compound, system, functional, remark, vacuum work function [eV]
Hf3TiS4Se4, "Y substituting for Hf (site 2 of 3) in a sheet, 1 in 9", DFT (LDA), doubtful, 6.3